DFT results

According to ωB97X-D3(BJ), the transition state for the gas-phase protolysis reaction Ti(CH3O)Cl3 + CH3OH → Ti(CH3O)2Cl2 + HCl (singlet PES) has a d(H–Cl) of the forming bond of 1.47 Å and a Mayer bond order between the bond-forming H and Cl atoms of 0.61. According to r2SCAN+rVV10 on rescaled rev-vdW-DF2 geometries, an interstitial oxygen impurity just beneath the (110) face of tungsten (adsorbate density 10.5 O nm⁻² (6/cell), lowest-energy position of the weakest-bound atom for depths from 2.15 to 4.3 Å, remaining adsorbates on the surface) (remark: the same calculation in rev-vdW-DF2 missed its lab check on pure metals) has an energy relative to adsorbed O of 4.84 eV. At the r2SCAN with a full core hole level, an O atom (neighbours Ga at 1.84 Å (which has 5 O), Ga at 1.86 Å (4 O), Ga at 1.96 Å (3 O); 2.85 Å from the defect) at an O vacancy (charge 0; the missing O was bonded to 3 Ga; nearest metals Ga at 1.5 Å, Ga at 1.9 Å, Ga at 2.2 Å, Ga at 3.1 Å and Zn at 3.4 Å) in amorphous Ga-Zn oxide (Ga:Zn = 2:1) (1 eV broadening, energy scale calibrated to ZnO's measured peak) (remark: not checked against measurements; a learned potential made the glass; includes a lasting rearrangement of the glass) shows an O K-edge absorption cross section at the 1st of 3 peaks of 1.21 Mb, an O K-edge XANES peak height (absolute cross section, 2nd of 3 peaks) of 0.94 Mb and an O K-edge XANES intensity at the top of peak 3 of 3 (as a cross section) of 0.37 Mb. According to ωB97M-V/C-PCM//B3LYP-D4, the aqueous Si(OH)2F-OSi(OH)3 + F⁻ reaction (Si–O cleavage, SiO2 cluster model) (1 M etchant, 6 more waters treated explicitly, associative channel) (remark: this method missed its lab check) has a ΔG‡ at 25 °C (maximum rise in G from the reactants or any prior minimum) of 59.3 kJ/mol and a lg(k/s⁻¹) per bond from Eyring theory at 25 °C and c(etchant) = 1 mol/L of 2.4. According to HSE06, V_O with added H near the a-HfO2/a-SiO2 interface (d_int = 2.0 Å (in a-HfO2, from interface #1)) (remark: one site in one model; not checked against measurements) has an E_bind of H (isolated-atom reference, positive = stable against loss of the atom), same charge 0 with and without the atom of 2.34 eV. At the ωB97M-V/C-PCM//B3LYP-D4 level, the aqueous cleavage of the Si-O bond of Si(OSiH3)(OH)F-OSiH3 (a cluster model of SiO2) by HO2⁻ (keeping its O-O bond) (3 further explicit waters, etchant at 1 mol/L, associative path) (remark: this method missed its lab check) shows a reactant-complex free energy at 25 °C, referenced to the free reactants of -32.3 kJ/mol, a free energy of the Si–O bond-forming transition state TS1 relative to the isolated reactants at 25 °C of 4.3 kJ/mol, a Gibbs free energy change for forming the intermediate adduct from the separated reactants at 25 °C of -27.5 kJ/mol, a ΔG_TS2 relative to the free reactants (Si-O breaking, T = 25 °C) of 28.9 kJ/mol and a product-complex free energy at 25 °C, referenced to the free reactants of -4.6 kJ/mol. According to RPBE, Ta on Fe's site at the 1/2⟨111⟩ edge dislocation in Fe in Im-3m (Burgers vector 1/2⟨111⟩, line along ⟨112⟩, glide plane (110), one defect per 7.0 Å of line) (remark: the same calculation in r2SCAN missed its lab check; functionals differ widely in iron) has a defect–dislocation interaction energy, with attraction counted as positive of 0.47 eV. According to r2SCAN+rVV10, the etch step (*GeH)(*Si)2Si(OH) + HF(g) + H2O(g) → (*GeH)(*Si)SiF(OH) + *SiH + H2O(g) (HF breaking the Si-Si back bond, with H2O as the proton's relay) on Si0.5Ge0.5(100) with Si–OH and Ge–H on every dimer, alternating between the two sides of the row (silicon atom with starting bonds of 1.66 Å to oxygen, 2.35 and 2.36 Å to silicon and 2.47 Å to germanium, losing the 2.35 Å bond, 1.22 nm² simulation cell) (remark: its k-points omit Γ, so the gap may be too wide; one random arrangement of the alloy; other bonds change too) has a highest occupied energy level of the slab relative to vacuum after the reaction step and removal of any gaseous product of -4.85 eV and a lowest unoccupied energy level of the slab relative to vacuum after the reaction step and removal of any gaseous product of -3.20 eV. At the r2SCAN+rVV10 level, the reaction O-H* + TiCp(OMe)3 → O-Ti(C5H5)(OMe)2* + MeOH (first ligand exchange) on hydroxylated anatase TiO2(001), OH_t density = 4.7 nm⁻² (t = terminal) (in-plane supercell area 1.28 nm²) shows a bond distance of the new Ti-O bond in the product state of 1.98 Å. According to r2SCAN+rVV10, a free-standing (-111) film of 6 cation layers cut from monoclinic (P21/c) ZrO2 (bare, doped with 1 Hf for Zr per 44 Å² cell, dopants in the middle layers) (remark: not checked against measurements) has a mean effective co-ordination number of hafnium of 6.8, an average length of the bonds formed by hafnium of 2.130 Å, an avg. Hf partial charge (Bader) of 2.65 e and an average change in bond vectors far from the dopants of 0.00 Å. At the RPBE on rescaled PBEsol geometries level, the B step edge (close-packed, triangular microfacet) on the (111) face of Cu in Fm-3m (single-layer height, without reconstruction) (remark: not checked against measurements; fitted to a few narrow terraces) shows a step-step repulsion strength A (energy per length A/w² at step spacing w) of 171 meV Å. According to collision-limit rate theory on PW6B95-D3(BJ)//ωB97X-D3(BJ), the gas-phase ligand-exchange reaction TiH2I2 + SiH4 → TiH3I + SiH3I (remark: not checked against measurements; no saddle was found, and the real rate may be far lower; the pair may lose H2 instead) has a log10 rate constant (upper bound, cm3 molecule-1 s-1, 100 °C, high-P limit) of -26.3, a log10 rate constant (upper bound, cm3 molecule-1 s-1, 200 °C, high-P limit) of -22.5, a log10 rate constant (upper bound, cm3 molecule-1 s-1, 300 °C, high-P limit) of -20.0 and a log10 rate constant (upper bound, cm3 molecule-1 s-1, 400 °C, high-P limit) of -18.3. According to HSE06 on r2SCAN geometries, an In atom (bonded to 5 O at 2.06 to 2.22 Å) in amorphous In-Ga-Zn-O (In:Ga:Zn = 3:1:1) (defect-free, melt-quenched sample 7) (remark: such values missed their lab check, which had only other elements; a learned potential made the glass) has a ¹¹⁵In quadrupolar coupling constant C_Q of 305 MHz. At the r²SCAN level, a Ga atom (bonded to 5 O; 3.78 Å from the defect) at interstitial H (charge -1; as a hydroxyl; nearest metals Ga at 2.4 Å, Ga at 2.5 Å, Ga at 2.7 Å, Ga at 2.7 Å and Ga at 2.8 Å) in Ga2O3 in the amorphous state (remark: not checked against measurements; a learned potential made the glass; metals trap two of the electrons; without the cell's charged background, about 0.2 eV higher per unit of positive charge; with the core hole its sign may differ) shows a Ga 1s binding energy shift without final-state effects, relative to the Ga average in the defect-free film of 0.04 eV and a Ga 1s binding energy shift in the initial-state approximation, relative to the same atom without the defect of -0.04 eV. At the r2SCAN+rVV10 level, monoclinic (P21/c) HfO2 with Ce on 12.5% of the cation sites (clamped to the polar phase's (001) plane at -2% biaxial strain, in its own lowest orientation, one quasi-random Hf28Ce4O64 cell) (remark: not checked against measurements; the monoclinic phase is strongly distorted) shows a smallest of the three pseudocubic lattice parameters of 4.971 Å, an intermediate pseudocubic lattice parameter of 5.167 Å and a max(a_pc, b_pc, c_pc) of 5.441 Å. At the LAK on r2SCAN geometries level, an O atom (of a hydroxyl; neighbours In at 2.17 Å (which has 5 O), In at 2.25 Å (6 O), In at 2.28 Å (6 O); H at 0.995 Å; 0.99 Å from the defect) at interstitial H (charge -1; as a hydroxyl; nearest metals In at 2.6 Å, In at 2.6 Å, In at 2.7 Å, Zn at 2.9 Å and In at 2.9 Å) in amorphous In-Zn oxide (In:Zn = 5:1) (remark: such values missed their lab check; a learned potential made the glass; it may ionize in a larger cell; metals trap two of the electrons, and in HSE06 such forms are almost never as stable as charge +1; includes a lasting rearrangement of the glass) shows a C_Q (e²qQ/h) of ¹⁷O of -5.18 MHz and an EFG tensor asymmetry of 0.65.